Calculated properties

short-circuited thin-film capacitor of (001)-oriented P4mm PbZr₀.₅Ti₀.₅O₃ contacted by the VO₂ planes of two SrVO₃(001) electrodes, 17 cation planes thick, ending in PbO, ordered alloy, cubic perovskite SrVO3 strained to fit the film, abrupt single-domain model, at the interface that the polarization points toward / r²SCAN+rVV10 (remark: not checked against measurements) / distance from the film's outermost cations to the electrode's first plane 1.61 Å / buckling of the electrode's first plane 0.11 Å / Bader charge of the nearer half of the electrode -2.48 e/nm² / mean Bader charge of the film's outermost O -1.26 e / greatest height of the film's O beyond its outermost cations -0.34 Å
0.5 ML O(3-fold hollow)/Mo(110)-(2×1), surface Mo atom (bonded to O and 10 Mo, and to Cl of the adsorbate; 1.1 Å below the adsorbate-free surface's top heavy atom; one of 2 alike) beside intact adsorbed TaCl5, θ = 0.89 nm⁻² / r²SCAN on r²SCAN+rVV10 geometries (remark: at best metastable, as a reacted form is lower) / Bader charge of Mo (ground state) 0.50 e / Bader charge of Mo (with the core hole, counting its charge) 0.06 e
unimolecular decomposition of CClBr(g) to CCl(g) and Br(g) / B2GP-PLYP-D3(BJ)//ωB97X-D3(BJ) (remark: not checked against measurements) / bond dissociation energy at 0 K 2.54 eV
polar orthorhombic (Pca21) Hf0.5Zr0.5O2 with Eu on 6.25% of the cation sites and compensating vacancies on 1.56% of the O sites, stress-free, one quasi-random Hf15Zr15Eu2O63 cell / r²SCAN+rVV10 / mean Bader charge of Eu 2.20 e / mean Bader charge of Hf 2.73 e / mean Bader charge of Zr 2.68 e / mean Bader charge of O -1.36 e
amorphous Al₂O₃ with 7.2 OH/nm², reaction MoCl5 → MoCl4* + Cl* at a full inhibitor layer of bis(dimethylamino)dimethylsilane (bound by SiMe2(NMe2)2 + H* → SiC4H12N* + C2H7N; 1.8 per nm²), less one molecule per cell,, 1.11 nm² supercell / r²SCAN+rVV10 (remark: one patch of a glass that a learned potential made; the slab has a lower form) / Bader charge of the reacting Al atom at the transition state 2.58 e / Bader charge of the reacting O atom at the transition state -1.34 e / Bader charge of the reacting Mo atom at the transition state 2.17 e / Bader charge of the reacting Cl atom at the transition state -0.67 e
an adlayer of CN on Co/Si-terminated CoSi2(110), 1.21 nm² cell / rev-vdW-DF2 / work function (6.6 per nm²) 5.96 eV / mean Bader charge per adsorbate (6.6 per nm²) -1.02 e / work function (8.2 per nm²) 6.61 eV / mean Bader charge per adsorbate (8.2 per nm²) -0.92 e / work function (9.9 per nm²) 7.58 eV / mean Bader charge per adsorbate (9.9 per nm²) -0.82 e
amorphous In-Ga-Zn oxide (In:Ga:Zn = 1:3:2), O atom (neighbours Ga at 1.82 Å (which has 4 O), Ga at 1.87 Å (5 O), Zn at 2.01 Å (5 O); 3.31 Å from the defect) at an O vacancy (charge +2; the missing O was bonded to 1 In, 1 Ga and 1 Zn; nearest metals In at 2.4 Å, Zn at 2.4 Å, Ga at 3.2 Å, Ga at 3.3 Å and In at 3.4 Å) / r²SCAN with half a core hole (remark: such values missed their lab check; a learned potential made the glass; includes a lasting rearrangement of the glass) / shift of the onset of the O K-edge absorption (relative to the same atom without the defect) -0.53 eV / shift of the centroid of the O K-edge absorption (relative to the same atom without the defect) 0.14 eV
isolated Ti atom on suspended defect-free graphene, strained 4% biaxially in tension, landing site, 72 atoms in the sheet supercell / r²SCAN+rVV10 / work function (on the atom's side) 3.21 eV
platinum dialuminide in Fm-3m, fluorine hopping between interstitial positions, p(HF) = p(H₂) = 1 bar, assuming a dilute solution and no compound formation / RPBE + harmonic transition-state theory on rescaled r²SCAN geometries and vibrations (remark: not checked against measurements; a lower, broken-up form of the interstitial isn't counted; one hop wasn't confirmed by a DFT saddle, so a barrier may be higher; in at least one functional the barrier is too small to resolve) / log10 of the permeability in atoms/(m s) (100 °C) -1.6 / log10 of the permeability in atoms/(m s) (400 °C) 7.1 / log10 of the permeability in atoms/(m s) (800 °C) 11.2
decomposition of surface-bound CFO to surface-bound CF and oxygen adatom on Ir(211) / RPBE//rev-vdW-DF2 (remark: not checked against measurements) / reaction energy (each species adsorbed separately) 0.06 eV
Cu₂O(100) surface bearing 5.6 bridging OH groups per nm², representing the native oxide of copper, reaction O-H* + Hf(NMe2)4 → O-Hf(NMe2)3* + HNMe2 (Hf(NMe2)4 = tetrakis(dimethylamido)hafnium) at a full inhibitor layer of 3-hexyne (bound by hexyne + H* → C6H11*; 2.8 per nm²), less one molecule per cell,, lateral cell area 1.43 nm², under 10 Pa of gas / transition-state theory on r²SCAN+rVV10 (remark: not checked against measurements; with estimated vibrations) / Arrhenius activation energy of the reaction from the adsorbed state (250 °C) 0.51 eV / log10 of the prefactor of the reaction from the adsorbed state in s⁻¹ (250 °C) 8.6 / log10 of the rate constant of the reaction from the adsorbed state in s⁻¹ (250 °C) 3.7 / log10 of the reverse rate constant in s⁻¹ (250 °C) 2.9 / log10 of the reaction probability per collision (250 °C) -8.3
SbF + H⁻ channel of DEA to gaseous SbHF / ωB97M-V//ωB97X-D3(BJ) (remark: not checked against measurements) / thermochemical threshold energy at 0 K 1.80 eV